Computed values

NaAcPb₂SeS₃ (Imm2, no. 44)
functional: SevenNet-l3i5 (machine-learned potential)
highest Γ-point phonon frequency of the simulation cell: 214.6 cm⁻¹
ΔH$_{mix}$ relative to NaAcPb$_{2}$S$_{4}$ (I$\bar{4}$m2) and NaAcPb$_{2}$Se$_{4}$ (I$\bar{4}$m2): 12.93 meV per atom

BaSrCaRuO$_{6}$ (No. 216)
functional: SevenNet-0 (machine-learned potential)
remark: not the ground state
highest Γ-point phonon frequency of the simulation cell: 728.1 cm⁻¹

La$_{3}$MoW$_{2}$N$_{6}$ (No. 12)
functional: PET-OMAD-S (machine-learned potential)
highest Γ-point phonon frequency of the simulation cell: 751.9 cm⁻¹

Sr$_{3}$RuSb$_{2}$O$_{6}$ (No. 164)
functional: MACE-MPA-0 (machine-learned potential)
highest Γ-point phonon frequency of the simulation cell: 472.0 cm⁻¹

ordered In$_{0.5}$Al$_{0.5}$P (No. 8)
functional: PBEsol
highest Γ-point phonon frequency of the simulation cell: 422.1 cm⁻¹

Sn3SiO8 (P3m1)
functional: rigid-ion Morse (force field)
highest Γ-point phonon frequency of the simulation cell: 1004 cm⁻¹

InLaSe$_{3}$ (No. 11)
functional: MACE-MPA-0 (machine-learned potential)
highest Γ-point phonon frequency of the simulation cell: 228.5 cm⁻¹

NbTe4 (P4/mcc)
functional: PET-OMAD-S (machine-learned potential)
highest Γ-point phonon frequency of the simulation cell: 226.0 cm⁻¹